Calculated properties

With r2SCAN, we obtain for cubic TaNb2W (space group Fm-3m, #225) a mean Ta Bader volume of 17.5 Å3, a mean Nb Bader volume of 15.6 Å3 and a mean W Bader volume of 20.8 Å3.

Calculations on monoclinic K3TiCl7 (space group Cm, #8) with r²SCAN+rVV10 yield a mean K Bader volume of 21.9 Å3, a mean Ti Bader volume of 8.2 Å3 and a mean Cl Bader volume of 31.7 Å3.